crystal; space group; case; functional; remark; result
ordered Al0.5Sc0.5N; #12; under biaxial strain of -1.5% in the (100) plane; r²SCAN; -; "lowest optical phonon frequency at Γ (imaginary shown as negative) 200.2 cm-1; orientationally averaged electronic relative permittivity ε_r,∞ 7.165; isotropically averaged refractive index n(λ → ∞) 2.677"
Ag2Cu2TiS4; #121; -; PET-MAD-S 1.6 (machine-learned potential); -; "lowest optical phonon frequency at Γ (imaginary shown as negative) 47.27 cm-1; lattice thermal conductivity at 300 K, averaged over x, y and z 0.696 W/mK; lattice thermal conductivity perpendicular to the c axis at 300 K 0.859 W/mK; κ_L,c(300 K) 0.371 W/mK; κ_l,avg (300 K, no isotope scattering) 0.699 W/mK"
Ti3Nb2Zn; #65; -; MACE-MPA-0 (machine-learned potential); doubtful: it relaxed to a cell whose proportions differ from the given one's by over 8%; lowest optical phonon frequency at Γ (imaginary shown as negative) 71.97 cm-1
ordered LiNbSe1.5S0.5; #156; +3% axial strain along [11-20] at fixed cross-section; HSE06; -; lowest optical phonon frequency at Γ (imaginary shown as negative) 44.39 cm-1
BaCdIn3; #119; -; PBEsol; -; lowest optical phonon frequency at Γ (imaginary shown as negative) 31.46 cm-1
Al5Ge3; P1; on the lattice of Si5Ge3; MACE-MPA-0 (machine-learned potential); -; lowest optical phonon frequency at Γ (imaginary shown as negative) 18.26 cm-1
titanium diselenide; #227; lattice parameters set to TiS2 values; r²SCAN; -; lowest optical phonon frequency at Γ (imaginary shown as negative) 103.8 cm-1
LaTiAu2Zn; #119; -; SevenNet-l3i5 (machine-learned potential); -; lowest optical phonon frequency at Γ (imaginary shown as negative) 51.72 cm-1